Calculated properties

| crystal | space group | system | theory | remark | result |
|---|---|---|---|---|---|
| Hf4S2Se5Te | Pm | neutral Te vacancy, 48-atom cell | r2SCAN+D3(BJ) | doubtful | total spin magnetic moment of the cell 0.480 μB; largest local spin magnetic moment μ_spin 0.070 μB |
| Al4As2GaN3 | P1, #1 | - | LDA | doubtful: it includes the strain energy of another functional's geometry | formation enthalpy -0.87 eV atom⁻¹ |
| Pt5Zn | P4/mmm, #123 | Pd-on-Pt substitution (site 2 of 3), 1/20 substitution | SG4 | - | density of electronic states g(E) within roughly 0.4 eV on either side of the Fermi level 1.064 states/eV per atom |
| In5P3As2 | C2/m | Ge substituting for P (site 2 of 2), 1 in 9 | LDA | - | density of electronic states g(E) within roughly 0.4 eV on either side of the Fermi level 0.481 states/eV per atom |
| CrI6LiRb2 | - | (10-10) slab, roughly 14 angstroms thick, using the ordered phase's crystallographic axes, outermost iodine atoms replaced by chlorine | HSE03 | - | calculated energy band gap 1.89 eV |
| BaPtSrZn | R3m, #160 | (11-20) face, 4.4 Å thin film | rMS-RPBEl | doubtful: it includes the strain energy of another functional's geometry | γ_surf 0.45 J m-2 |
| Ge2Ti3 | P4/mbm, #127 | (100) face, 6.7 Å thin film | WC | - | density of electronic states g(E) within roughly 0.2 eV on either side of the Fermi level 1.336 states/eV per atom |
| PdGaF6 | P-1 | - | PBEsol | - | Debye characteristic temperature from elastic data 344.6 K |
| Ca2Sr5 | C2/c, #15 | (001) face, 10.6 Å thin film | SOGGA | doubtful: it includes the strain energy of another functional's geometry | γ_surf 0.51 J m-2 |
| Au5Cu | P-62m, #189 | (10-10) face, 17.0 Å thin film | WC | - | workfunction 5.08 eV |
| InPO4 | I-4 | (100) surface, 5.2 Å film | PBEsol | - | E_vac − E_VBM 8.12 eV |
| C3N4Nb4Ta3 | P3m1, #156 | O-on-N substitution (site 2 of 4), with 8.33% oxygen | PBEsol | - | density of electronic states g(E) within roughly 0.4 eV on either side of the Fermi level 0.423 states/eV per atom |
| RuCoAl | F-43m | neutral Al vacancy, 24-atom cell, from the pure elements | r2SCAN | doubtful: it includes the strain energy of another functional's geometry | ΔEf 2.07 eV |
| GaPtZr4 | I422, #97 | (100) face, 6.7 Å thin film | r2SCAN | - | calculated energy band gap 0.00 eV |
| B2Nb3 | P4/mbm, #127 | Sn-on-Nb substitution (6-fold site), 1/18 substitution | r2SCAN+SOC | - | density of electronic states g(E) within roughly 0.4 eV on either side of the Fermi level 0.321 states/eV per atom |
| ordered Ge0.5Si0.5C | Ama2, #40 | (100) face, 13.2 Å thin film | rMS-RPBEl | - | workfunction 4.57 eV |